Simulation summary

S diffusion along the Σ5(210)[001] STGB in fcc Ir was studied in r²SCAN (remark: this method missed its lab check), where its Em of the S–vacancy complex on Ir sites, ∥ [001] equals 1.70 eV, its Em of the S–vacancy complex on Ir sites, ∥ [12̄0] equals 1.97 eV, its migration activation energy Em of interstitial(cy) S parallel to [001] equals 1.20 eV and its migration activation energy Em of interstitial(cy) S parallel to [12̄0] equals 1.48 eV.